Calculated properties

## Fr₂Ni₃Se₄ (francium nickel selenide) (No. 69)
r2SCAN+rVV10 shifted to the HSE06 gap results
calculated offset of the absorption onset above the band gap: 0.49 eV
lowest photon energy with direct absorption coefficient α_dir ≥ 10 μm⁻¹: 2.70 eV
α_dir(589 nm): 0.00 per μm
ideal solar conversion efficiency of a 0.5 micron thick PV cell without phonon-assisted absorption: 10.6 %

## Fe2Ti3Nb(PO4)6 (P1)
r2SCAN+U shifted to the HSE06 gap results
calculated offset of the absorption onset above the band gap: 0.00 eV
lowest photon energy with direct absorption coefficient α_dir ≥ 10 μm⁻¹: 1.48 eV
α_dir(589 nm): 1.5 per μm
ideal solar conversion efficiency of a 0.5 micron thick PV cell without phonon-assisted absorption: 23.1 %

## In₂NpCl₄F₂ (No. 12)
r2SCAN+rVV10 shifted to the HSE06 gap results
calculated offset of the absorption onset above the band gap: 0.18 eV
lowest photon energy with direct absorption coefficient α_dir ≥ 10 μm⁻¹: 3.34 eV
α_dir(589 nm): 0.00 per μm
ideal solar conversion efficiency of a 0.5 micron thick PV cell without phonon-assisted absorption: 7.2 %

## La₂PdO₄ (lanthanum palladium oxide) (No. 64)
r2SCAN shifted to the HSE06 gap results
calculated offset of the absorption onset above the band gap: 0.65 eV
lowest photon energy with direct absorption coefficient α_dir ≥ 10 μm⁻¹: 2.05 eV
ideal solar conversion efficiency of a 0.5 micron thick PV cell without phonon-assisted absorption: 15.2 %

## TlScTe2 (P63/mmc)
r2SCAN+rVV10 shifted to the HSE06 gap results
calculated offset of the absorption onset above the band gap: 1.35 eV
lowest photon energy with direct absorption coefficient α_dir ≥ 10 μm⁻¹: 2.20 eV
α_dir(589 nm): 3.4 per μm
ideal solar conversion efficiency of a 0.5 micron thick PV cell without phonon-assisted absorption: 4.2 %

## Tl₂Cd₂TeO₆ (No. 12)
r2SCAN shifted to the HSE06 gap results
calculated offset of the absorption onset above the band gap: 0.70 eV
lowest photon energy with direct absorption coefficient α_dir ≥ 10 μm⁻¹: 3.44 eV
α_dir(589 nm): 0.00 per μm
ideal solar conversion efficiency of a 0.5 micron thick PV cell without phonon-assisted absorption: 5.2 %

## CsFeO4 (Pnma)
r2SCAN+U shifted to the HSE06 gap results
calculated offset of the absorption onset above the band gap: 0.02 eV
lowest photon energy with direct absorption coefficient α_dir ≥ 10 μm⁻¹: 1.81 eV
α_dir(589 nm): 13 per μm
ideal solar conversion efficiency of a 0.5 micron thick PV cell without phonon-assisted absorption: 18.2 %

## ZnScInS₄ (zinc scandium indium sulfide) (No. 74)
r2SCAN shifted to the HSE06 gap results
calculated offset of the absorption onset above the band gap: 0.28 eV
lowest photon energy with direct absorption coefficient α_dir ≥ 10 μm⁻¹: 3.40 eV
α_dir(589 nm): 0.00 per μm
ideal solar conversion efficiency of a 0.5 micron thick PV cell without phonon-assisted absorption: 8.7 %

## K₂Ni₃Te₄ (potassium nickel telluride) (No. 69)
r2SCAN+rVV10 shifted to the HSE06 gap results
calculated offset of the absorption onset above the band gap: 0.66 eV
lowest photon energy with direct absorption coefficient α_dir ≥ 10 μm⁻¹: 1.96 eV
α_dir(589 nm): 17 per μm
ideal solar conversion efficiency of a 0.5 micron thick PV cell without phonon-assisted absorption: 16.2 %

## NaCdAuTe₂ (sodium cadmium gold telluride) (No. 49)
r2SCAN+rVV10 shifted to the HSE06 gap results
calculated offset of the absorption onset above the band gap: 0.65 eV
lowest photon energy with direct absorption coefficient α_dir ≥ 10 μm⁻¹: 2.91 eV
α_dir(589 nm): 0.059 per μm
ideal solar conversion efficiency of a 0.5 micron thick PV cell without phonon-assisted absorption: 10.1 %

## Ga2Sn2S5 (Pna21)
r2SCAN shifted to the HSE06 gap results
calculated offset of the absorption onset above the band gap: 0.09 eV
lowest photon energy with direct absorption coefficient α_dir ≥ 10 μm⁻¹: 2.65 eV
α_dir(589 nm): 0.00 per μm
ideal solar conversion efficiency of a 0.5 micron thick PV cell without phonon-assisted absorption: 13.5 %

## Ag3NSeO3 (R3c)
r2SCAN shifted to the HSE06 gap results
calculated offset of the absorption onset above the band gap: 0.41 eV
lowest photon energy with direct absorption coefficient α_dir ≥ 10 μm⁻¹: 3.69 eV
α_dir(589 nm): 0.62 per μm
ideal solar conversion efficiency of a 0.5 micron thick PV cell without phonon-assisted absorption: 15.1 %